Computed values

| Compound | Space group | Method | Result |
|---|---|---|---|
| rhombohedral Al2 Ba1 O7 Sb2 | R32 | r²SCAN | magnetic moment per atom 0.00 μ_B/atom |
| monoclinic Bi2 Mo4 O16 Ra1 | C2/c | r2SCAN+rVV10 | E$_{form}$ -2.17 eV atom⁻¹ |